Calculated properties

LC-ωPBE-D3(BJ)/SMD//B3LYP-D4 predicts that the aqueous Hf(OH)₃-OHf(OH)₃ + H₂O₂ reaction (Hf–O cleaved, etchant O–O bond preserved, HfO₂ cluster model) (3 further explicit waters, etchant at 1 mol/L, a path on which the metal first binds the new group) (remark: this method missed its lab check; includes the metal's uptake of water; the metal may hold too few waters; forms with a further bridge, which can be much lower, were left out) has a Gibbs energy of the reactant complex relative to the separated reactants (25 °C) of -84.3 kJ/mol, a Gibbs energy of the first transition state relative to the separated reactants (Hf-O forms, 25 °C) of -71.1 kJ/mol, a Gibbs energy of the first intermediate relative to the separated reactants (with the bond whole and a new group other than water on the metal, 25 °C) of -98.1 kJ/mol, a Gibbs energy of the second intermediate relative to the separated reactants (with the bond whole and a new group other than water on the metal, 25 °C) of -114.4 kJ/mol, a Gibbs energy of the third intermediate relative to the separated reactants (with the bond whole and a new group other than water on the metal, 25 °C) of -112.4 kJ/mol and a Gibbs energy of the fourth transition state relative to the separated reactants (Hf-O breaks, 25 °C) of -57.0 kJ/mol.